Calculated properties

reaction CH₂CCH(CH₂)O* + O* → CH₂CH(O)CCH* + OH* on the Ir(100) surface / optB88-vdW//rev-vdW-DF2 (remark: the same calculation in rev-vdW-DF2 missed its lab check) / E_act vs. separately adsorbed reactants: 0.87 eV
monoclinic (P21/c) Hf0.5Zr0.5O2 with Sc on 6.25% of the cation sites and P on 6.25% of the cation sites, stress-free, one quasi-random Hf14Zr14Sc2P2O64 cell / GGA-PBEsol (remark: not checked against measurements) / one third of the trace of the optical dielectric tensor: 4.94
InGaZnO₄ in non-crystalline form, reaction Zn-O + H2S → Zn-SH + H-O of one molecule with one Zn-O bond, at one 1.97 Å bond picked for a low transition state and for a low product, with the attacked Zn bonded to 4 O, and the leaving O to 2 Zn and 2 In at angles of 84°, 113° and 166° to the bond, in the product / r2SCAN+rVV10 (remark: a learned potential made the glass; other bonds change too; the attacked bond doesn't fully break) / leaving-group distance d(Zn–O_lg) at the attacked Zn: 2.17 angstrom / Zn–S distance (attacked atom to the molecule's S): 2.61 angstrom / distance between the S of the molecule and the transferred H: 2.86 angstrom / leaving O–transferred H separation: 0.99 angstrom
4H-silicon carbide, Cl_{C}-As_{Si}, 4H polytype, charge -1, spin 1/2, on the hexagonal site of C and the hexagonal site of Si, about C1 symmetry, nucleus: C with 4 Si at 1.87 to 1.89 Å, 4.41 Å from the atom with the most spin / r2SCAN on HSE06 geometries (remark: in a test radical the isotropic part was over 25% off the all-electron value) / carbon-13 contact hyperfine coupling: 27.4 MHz / ¹³C anisotropic hyperfine parameter b (A∥ = a + 2b): 1.16 MHz
aqueous conversion of [Zn(C3H4N2)3(H2O)3]²⁺ (octahedral, singlet, ligand bound by 3 ring N, protonated at ring N ×3) to [Zn(C3H4N2)3(H2O)]²⁺ (tetrahedral, singlet, ligand bound by 3 ring N, protonated at ring N ×3), balanced by liquid water; ligand, in any protonation state: imidazole / ωB97M-V/SMD//B3LYP-D4 with no outer waters (remark: not checked against measurements) / Gibbs energy change under standard-state conditions at 25 °C: -15.8 kJ mol⁻¹
α-quartz silica (space group No. 154), Oᵢ-Zr_{Si}, ground-state structure at each charge state q / r²SCAN (remark: not checked against measurements) / trace of the relaxation volume tensor for q = -1, E_F at the VBM: 32.6 Å^3 / charge-state -1 relaxation volume, Fermi level pinned to the conduction band edge: 17.7 Å^3
β-Si₃N₄(0001) termination carrying 6.0 NH₂ + 6.0 NH per nm², F atom (in C5HF6O2, which has no bond to the surface; bonded to C; one of 6 alike) of reacted hexafluoroacetylacetone (enol) (split into C5HF6O2 (with no bond to the surface) and H (on N)), coverage = 0.67/nm2 / PBEsol ΔSCF on r2SCAN+rVV10 geometries (remark: not checked against measurements; other products may be lower) / F 1s binding energy shift with respect to F bonded to C in Hhfac vapor, average of 6 like atoms: -2.46 eV
[Ir(H₂O)₆]3+ + C₂H₄NO₂- = [Ir(C₂H₄NO₂)(H₂O)₄]2+ + 2 H₂O (aqueous), ligand, in any protonation state: glycinate / ωB97M-V/SMD//B3LYP-D4 with 12 explicit outer waters (remark: this method missed its lab check; the method's mean absolute error on like measurements is 2.5 log units) / log₁₀ K_bind (25 °C): 18.5 / standard Gibbs energy of reaction (Δ_rG°) at 25 °C: -105.9 kJ mol⁻¹